DFT results

Cs1 Sb8 Ti6 (P6/mmm); r2SCAN+rVV10; bulk modulus B: 40 GPa
Cu1 N2 O6 (Pmc2_1); r2SCAN+U+rVV10; theoretical density: 2.59 g/cm^3; decomposition energy (negative if stable): 15 meV/atom
Bi2 Rh3 Sn1 (P6/mmm); r2SCAN+rVV10; E_form: -0.11 eV atom⁻¹
Ac1 Ba4 In2 O10 Pb1 (P4/mmm); PBEsol; atomic volume: 17.3 Å³ per atom
Ce1 O6 Os1 Sr2 (P2_1/c); r2SCAN; atomic volume: 14.2 Å³ per atom
Ni13 Ta3 Te2 Ti2 (P-4m2), (001) surface; RPBE (remark: on (001), nearest to Ti); RPBE activation energy for H2 dissociation from the gas phase: 2.04 eV; H2 dissociation TS energy (RPBE): 2.04 eV
As2 Se1 Sr4 (I-42d); r2SCAN; atomic volume: 30.1 Å³ per atom
Ge1 Nb1 Se1 (P4/nmm); r2SCAN+rVV10; net magnetization: 0.00 μB per atom
Co3 Ir1 Pd4 (P4mm); r2SCAN; E_form: 0.02 eV atom⁻¹
Au2 Hg2 In1 Pd9 Sb2 (Cmmm), (010) surface; RPBE; RPBE-calculated oxygen adsorption energy ΔE_O*: 2.73 eV; *OOH adsorption energy ΔE from RPBE: 4.30 eV; RPBE adsorption energy difference ΔE_O − ΔE_OOH: -1.56 eV
Ac1 In1 Te1 (P4/nmm); PBEsol; theoretical density: 8.03 g/cm^3; decomposition energy (negative if stable): 149 meV/atom; DOS at the Fermi level: 0.73 per eV per atom
Al2 C4 Hf1 Sc2 (R-3m), (0001) surface; RPBE; RPBE-calculated carbon adsorption energy ΔE_C*: 3.20 eV